First-principles data

Q: What does DFT (PBEsol) give for nitrogen replacing oxygen (NO) (next to 2 Mg and 4 Zn) in ordered Mg<sub>0.25</sub>Zn<sub>0.75</sub>O [Pm-3m, #221] (site fraction 1/16)?
A: The substitution energy E<sub>sub</sub> is 4.65 eV.

Q: What does DFT-LDA give for selenium replacing tellurium (SeTe) in S<sub>3</sub>Te [Im-3m, #229] (site fraction 1/8)?
A: The substitution energy E<sub>sub</sub> is -0.21 eV.

Q: What does DFT (PBEsol) give for lead replacing aluminum (PbAl) (site 1 of 3) in Al<sub>5</sub>Mo [P6<sub>3</sub>22, #182] (site fraction 1/30)?
A: The substitution energy E<sub>sub</sub> is 2.11 eV.

Q: What does revPBE give for cadmium replacing lithium (CdLi) (site 2 of 3) in monoclinic Li<sub>2</sub>MnO<sub>3</sub> (site fraction 1/12) (remark: doubtful: it includes the strain energy of another functional's geometry)?
A: The substitution energy E<sub>sub</sub> is 3.89 eV.

Task: estimate the MACE-MPA-0 (machine-learned potential) result for hafnium replacing zirconium (HfZr) (site 1 of 2) in ordered ZrGe<sub>0.5</sub>Si<sub>0.5</sub>O<sub>4</sub> [I-4, #82] (site fraction 1/4).
Answer: substitution energy E<sub>sub</sub> -0.49 eV

Task: estimate the MS2 result for Cl substituting for O (site 4 of 4) in Na2HPO4 [P21] (1 in 16) (remark: doubtful: it includes the strain energy of another functional's geometry).
Answer: substitution energy E<sub>sub</sub> 4.15 eV

Q: What does DFT-LDA give for phosphorus replacing silicon (PSi) (site 4 of 6) in ordered Ge<sub>0.4</sub>Si<sub>0.6</sub> [Cm, #8] (site fraction 1/18) (remark: doubtful: it includes the strain energy of another functional's geometry)?
A: The substitution energy E<sub>sub</sub> is 0.31 eV.

Task: estimate the PET-OMat-S (machine-learned potential) result for tin replacing phosphorus (SnP) in SD-Li<sub>2</sub>NO<sub>2</sub>P (site fraction 1/6).
Answer: substitution energy E<sub>sub</sub> 5.53 eV